{"formula": "beta-silicon nitride", "case": "lithium at an interstitial site, +1 charge state, 1 × 10²⁰ defects per cm³, excluding scattering by free carriers, isotropic average", "xc": "PBEsol (partly with r²SCAN force constants) + T-matrix and Boltzmann transport", "remark": "the same calculation in r2SCAN missed its lab check on dopants that give free carriers; the defect's scattering is probably a little low; this method makes the pure crystal's conductivity far too high; rough, as an atom is too loosely held to be harmonic", "extra thermal resistivity at T = 300 K [m K/kW]": 0.99}